Computed values

[DFT-r2SCAN] interstitial O in amorphous In-Ga-Zn oxide (In:Ga:Zn = 1:2:1), at a site where it rests at charge 0 as a peroxide ion, with O bonded to Ga at 1.91 Å, Zn at 1.94 Å, and O bonded to Ga at 1.87 Å, Fermi level at the conduction band minimum, against ½O2 (remark: a learned potential made the glass; not checked against measurements, and a related check on crystals missed; one site in one model; includes a lasting rearrangement of the glass): energy of formation for charge state -2 = -1.16 eV
[r2SCAN on r2SCAN+rVV10 geometries] 2H-phase WSe2 (P63/mmc) with 1% Sb-for-Se substitution (dopant concentration 3.2×10²⁰ cm⁻³), bulk layered structure, periodically repeated neutral impurities, r2SCAN+rVV10 lattice of the pure host, spin-orbit coupling not included (remark: the same calculation in HSE06 missed its lab check): optical mass m_opt of the pristine host in the rigid-band approximation (RBA) at equivalent hole doping = 0.855 m_0, unscreened intraband plasma energy ħω_p of the dopant-free host with the Fermi level rigidly shifted to the same hole density = 0.721 eV
[PBEsol on HSE06 geometries] AlN, defect pair of Sc incorporated on the Al sublattice and Ti incorporated on the Al sublattice, charge 0, spin 1/2, about Cs symmetry, nucleus: Ti with 4 N at 1.96 to 2.04 Å, part of the defect and with the most spin (remark: transition-metal guests' couplings missed their lab check; much of the isotropic part may be the PAW potential's error; the orbital term is left out, and may be large): A_iso(⁴⁷Ti) = 24.7 MHz
[HSE06 on r2SCAN geometries] non-crystalline Ga-Zn oxide of metal composition Ga:Zn = 1:5, O atom (bonded to 4 Zn; 2.82 Å from the defect) at an O vacancy holding one H (charge +1; as H on metal; the missing O was bonded to 1 Ga and 2 Zn; nearest metals Ga at 1.7 Å, Zn at 1.9 Å, Zn at 2.1 Å, Ga at 3.2 Å and Zn at 3.2 Å) (remark: such values missed their lab check; a learned potential made the glass): electric quadrupole coupling constant C_Q of the O-17 nucleus = 3.50 MHz
[HSE06 on r2SCAN geometries] amorphous mixed oxide of indium, gallium and zinc in the atomic proportions 1:1:2, O atom (bonded to 1 Ga and 3 Zn; 3.06 Å from the defect) at interstitial H (charge -1; as a hydroxyl; nearest metals Zn at 2.4 Å, Zn at 2.4 Å, Zn at 2.5 Å, Zn at 2.8 Å and In at 2.9 Å) (remark: such values missed their lab check; a learned potential made the glass; it may ionize in a larger cell; metals trap two of the electrons, and in HSE06 such forms are almost never as stable as charge +1; includes a lasting rearrangement of the glass): electric quadrupole coupling constant C_Q of the O-17 nucleus = -1.36 MHz
[r2SCAN+rVV10 on rescaled rev-vdW-DF2 geometries] carbon atom adsorbed on the (111) surface of molybdenum, 1.9 C atoms per nm², energetically preferred site (remark: the same calculation in rev-vdW-DF2 missed its lab check on pure metals): reaction energy ΔE for CH4(g) + * → C* + 2 H2(g) (negative if exothermic) = 1.32 eV
[r2SCAN+rVV10//rev-vdW-DF2] Ru(EtCp)(dmpd) adsorbed on Ru(10-15) precovered with 1.2 dmpd per nm², 1.69 nm² cell, dmpd: 2,4-dimethylpentadienyl (remark: the same calculation in rev-vdW-DF2 missed its lab check on clean surfaces): adsorption energy E_ads (negative = bound) = -2.69 eV, ΔΔE_ads vs. clean surface (positive = weaker binding) = 2.01 eV
[HSE06-D3(BJ) on r2SCAN+rVV10 geometries] lone O2 molecule on free-standing graphene with an O_4-divacancy complex, i.e. 4 rim atoms replaced by O, in the physisorbed state: total magnetization = 2 μB
[LAK on r2SCAN geometries] non-crystalline Ga-Zn oxide of metal composition Ga:Zn = 1:2, O atom (neighbours Zn at 1.80 Å (which has 3 O), Ga at 1.89 Å (4 O), Zn at 1.99 Å (5 O), Zn at 2.16 Å (4 O); 3.59 Å from the defect) at an O vacancy (charge +2; the missing O was bonded to 1 Ga and 3 Zn; nearest metals Zn at 2.5 Å, Zn at 2.7 Å, Zn at 2.8 Å, Zn at 2.9 Å and Ga at 3.0 Å) (remark: such values missed their lab check; a learned potential made the glass; includes a lasting rearrangement of the glass): electric quadrupole coupling constant C_Q of the O-17 nucleus = 2.84 MHz, asymmetry parameter of the nuclear quadrupole interaction = 0.69
[transition-state theory on HSE06//r2SCAN+rVV10 with r2SCAN+rVV10's prefactor] a single Fe adatom on monolayer 1T-PtSe2 (remark: the same calculation in r2SCAN+rVV10 missed its lab check on barriers; the program warned about an electronic state; may depend on the cell and k-mesh): jump rate per path along the easiest diffusion direction at 25 °C = 1.1e+07 s⁻¹, jump rate per path along the easiest diffusion direction at 100 °C = 1.4e+08 s⁻¹, jump rate per path along the easiest diffusion direction at 250 °C = 2.6e+09 s⁻¹, jump rate per path along the easiest diffusion direction at 400 °C = 1.3e+10 s⁻¹
[r2SCAN+rVV10 with HSE06 band edges] GeAsSe in Pnna, no. 52, Br incorporated on the Se sublattice, μ_Br − μ_Br(elemental) = 0 eV, μ_Se − μ_Se(elemental) = 0 eV (remark: the defect may not keep this charge in a larger cell; not checked against measurements): formation energy at the VBM for charge state -2 = 5.12 eV
[r2SCAN+rVV10] unsupported (011) nanosheet comprising 8 cationic layers of m-HfO2 (P21/c), 5 H2O(ads) per side per cell, cell area 37 Å² (remark: not checked against measurements): tensile surface stress along the 5.09 Å in-plane lattice vector (compression negative) = -0.52 N/m, diagonal component of the surface stress tensor perpendicular to the 5.09 Å lattice vector (tension taken as positive) = 0.08 N/m, absolute shear surface stress along the 5.09 Å lattice vector = 0.10 N/m
[r2SCAN on HSE06 geometries] alpha-Al2O3, defect pair of C incorporated on the O sublattice and Zn incorporated on the Al sublattice, charge +2, spin 1/2, about C1 symmetry, nucleus: Al with 5 O at 1.84 to 1.99 Å and 1 C at 2.18 Å, 2.18 Å from the atom with the most spin (remark: the isotropic part lacks core polarization): ²⁷Al isotropic hyperfine coupling constant = 13.7 MHz, axial part b of the aluminum-27 hyperfine interaction (A∥ = A_iso + 2b) = 5.33 MHz
[ωB97M-V//ωB97X-D3(BJ)] protonolysis reaction Ta(CH3O)5(g) + HI(g) → Ta(CH3O)4I(g) + CH3OH(g) (remark: this method missed its lab check on activation energies; a lower saddle may exist): enthalpy of activation at 298 K (singlet pathway, from separated reactants) = -17.1 kJ mol⁻¹
[DFT-HSE06] monoclinic ZrO2 in P2_1/c, no. 14, defect pair of Cl incorporated on the O sublattice and Ga incorporated on the Zr sublattice, charge -1, spin 1/2, on the O site with 3 Zr at a mean 2.09 Å, about C1 symmetry, nucleus: Zr with 6 O at 2.12 to 2.29 Å and 1 Cl at 2.51 Å, with the most spin (remark: not checked against measurements; this charge is never the stable one): ⁹¹Zr quadrupole coupling constant CQ = -20.9 MHz, nuclear quadrupole coupling asymmetry η = 0.20
[PBEsol ΔSCF on r2SCAN+rVV10 geometries] beta-Ga2O3 (010) (clean surface), surface Ga atom (bonded to 5 O; 1.8 Å below the adsorbate-free surface's top heavy atom) beside reacted SiH2Cl2 (split into SiH2 (on O) and 2 × Cl (on Ga)), adsorbate coverage of 0.73 per nm² (remark: its lab check passed, but had no case like this; the surface is metastable, as it has a lower form; other products may be lower): Ga 2p3/2 relative binding energy (substrate line set to zero) = 0.66 eV
[DFT-r2SCAN] an extra B atom in amorphous Ta4N5, mean over cells, at the most stable site (remark: a most stable site has a host atom moved to another place, and a lower one may have been missed; a learned potential made the glass): distance from B to the nearest host atom = 1.45 Å, first-shell coordination number of B = 6.7
[DD-r2SCAN] cubic BAs in F-43m, Bi on B's site, in its lowest form at each charge (remark: not checked against measurements): algebraically smallest eigenvalue of Pij, the elastic dipole tensor, in the 0 charge state (positive if the crystal expands) = 23.4 eV, second-largest principal component of the elastic dipole tensor for charge state 0 (positive if the defect expands the lattice) = 23.4 eV, highest principal component of the elastic dipole tensor, P_max (charge state 0, positive for expansion of the host) = 30.6 eV
[r2SCAN ΔSCF on r2SCAN+rVV10 geometries] Ge(100)-(2×1) with the dangling bond of every dimer atom saturated by one H, N atom (in C8H24N4Ta; bonded to 2 C and Ta; N-C 1.45 Å, N-Ta 1.97 Å; one of 3 alike) of the adsorbed product of the step Ge-H* + Ta(NMe2)5 → Ge-Ta(NMe2)4* + HNMe2, adsorbate coverage of 0.78 per nm² (remark: its lab check passed, but had no case like this; the product may have lower forms): binding energy Eb of the nitrogen 1s level with respect to the vacuum level of the surface without adsorbates (calibrated to one measured line) = 403.31 eV
[DFT-HSE06] Dy2O3 in Ia-3, no. 206, interstitial Ti, chemical potentials referenced to the elemental phases (remark: a lower state may be missing; a hybrid suits this metal reservoir poorly; the guest's 4f shell is frozen; not checked against measurements): formation energy at the VBM for charge state -2 = 14.56 eV
[PBE0-D3(BJ)/SMD//B3LYP-D4] Si-N bond breaking by HF(aq) in SiCN modeled as a SiF3-NHCH3 cluster, with 3 extra explicit water molecules and 1 M etchant, via an associative route (remark: this method missed its lab check; ωB97M-V's Si-N barriers are far below those from measured etch rates): Gibbs free energy of activation ΔG‡ at 25 °C for the greatest climb from the reactants or any previously reached minimum = 75.1 kJ mol⁻¹, decadic logarithm of the Eyring–Polanyi rate per bond in s⁻¹ at 25 °C with etchant at 1 mol dm⁻³ = -0.4
[r2SCAN on r2SCAN+rVV10 geometries] clean (111) surface of copper, Si atom (bonded to 3 O and C) of intact adsorbed SiMe(OMe)3, adsorbate coverage of 1.14 per nm² (remark: the hole is probably overscreened in this small cell): final-state partial charge on Si from Bader analysis, including the charge of the core hole = 2.97 e, screening electrons gained by the adsorbate with the core hole (Bader count, which overstates charge transfer) = 0.36
[binary-encounter-Bethe (BEB) theory on G0W0 levels//ωB97X-D3(BJ)] gaseous CoCp(C2Me2), name: (2-butyne)(cyclopentadienyl)cobalt (remark: not checked against measurements; a ground state's spin is unsure): total ionization cross section at an incident electron energy of 8 eV = 0.0963 Å², total ionization cross section at an incident electron energy of 10 eV = 0.931 Å², total ionization cross section at an incident electron energy of 12 eV = 2.28 Å², total ionization cross section at an incident electron energy of 15 eV = 4.84 Å², total ionization cross section at an incident electron energy of 20 eV = 10.3 Å², total ionization cross section at an incident electron energy of 30 eV = 18.4 Å²
[ωB97X-D3(BJ)] gaseous VHEt3⁻, triplet, anion of: triethylhydridovanadium: r(V-H) (center to ligand) = 1.760 Å, r(V-C) (center to ligand) = 2.104 Å, minimum C-V-C angle = 108 deg, widest C–V–C angle = 109 deg, min ∠C-V-H = 110 deg, largest C–V–H bond angle = 111 deg
[RPBE//r2SCAN+rVV10] bare Ir(111), reaction MoO2Cl2 → MoO2Cl* + Cl* (dissociative adsorption), 1.02 nm² cell (remark: r2SCAN+rVV10 missed its lab check on barriers; a higher saddle may lie on the way; the saddle covers only a later part of the step; the saddle covers only part of the step): reverse activation barrier Ea(rev) = 0.09 eV
[DFT-r2SCAN] Mg at the Σ5 (310)[001] symmetric tilt grain boundary in fcc Rh, substituting for Rh 2.3 Å from the boundary plane, one solute atom per 0.91 nm² (remark: this method missed its lab check): energy change on moving the solute from a substitutional site in bulk Rh to the segregation site = -0.08 eV
[rev-vdW-DF2] cleavage of adsorbed SiClI3 into adsorbed SiI3 and one Cl adatom on the Si-terminated (021) face of TiSi2 in the C49 structure (lattice constants ordered a < c < b) (remark: not checked against measurements; the surface itself rearranges; an adsorbate has partly split): ΔE of reaction with adsorbates at infinite separation = -1.71 eV
[r2SCAN ΔSCF on HSE06 geometries] a-Hf0.5Zr0.5O2/a-SiO2 stack, O atom (bonded to 3 Zr at 2.02 to 2.12 Å; 2.8 Å from the defect's centre; 5.6 Å into the amorphous Hf0.5Zr0.5O2 from the interface) at interstitial H (charge -1; 3.0 Å into the amorphous Hf0.5Zr0.5O2 from the interface) in a stack (remark: atoms' shifts narrowly missed their lab check; one small model of the interface): ΔEB(O 1s) referenced to the average line position inside the a-Hf0.5Zr0.5O2 layer without the defect = -0.56 eV
[RPBE-D3(0) on r2SCAN+rVV10 geometries] one Si atom + free-standing SV graphene (one C vacancy) (remark: barely checked against measurements): energy of the deepest site relative to adsorption on the pristine sheet = -7.54 eV
[HSE06-D3(BJ)//r2SCAN+rVV10 with a ωB97M-V cluster correction] dried amorphous SiO2, with strained, exposed Si and 1.4 free OH per nm², reaction O-H* + SiH3(NiPr2) → O-SiH3* + HNiPr2 (first ligand exchange), slab area 1.45 nm² per cell (remark: r2SCAN+rVV10 missed its lab check on barriers; one patch of a glass that a learned potential made): transition-state energy relative to the separated reactants = -0.65 eV, ΔE‡_rev (adsorbed products → TS) = 0.93 eV, overall kinetic barrier (largest E_later − E_earlier over all pairs of states, counting desorption) = 0.72 eV
[DFT-HSE06] cubic Y2O3, defect pair of F incorporated on the O sublattice and an O-site vacancy, charge 0, spin 1/2, about C1 symmetry, nucleus: O with 4 Y at 2.21 to 2.29 Å, 4.4 Å from the atom with the most spin: smallest-magnitude principal value of the ¹⁷O hyperfine tensor = -7.08 MHz, intermediate-magnitude principal value of the ¹⁷O hyperfine tensor = -7.23 MHz, ¹⁷O HFC principal value Aii (greatest in magnitude) = -15.4 MHz, core-polarization contribution to the ¹⁷O isotropic hyperfine coupling constant = 1.76 MHz
[rev-vdW-DF2 with HSE06 band edges] YAl3N4 in Cm, vanadium (V, which isn't a vacancy) on Al's site, an ordered alloy, on the 2a site with 4 N neighbours at a mean 1.95 Å, with the pure elements as reservoirs (remark: not checked against measurements): formation energy (EF = Eg/2) = 1.28 eV, preferred defect charge q with the electron chemical potential at mid-gap = 1 e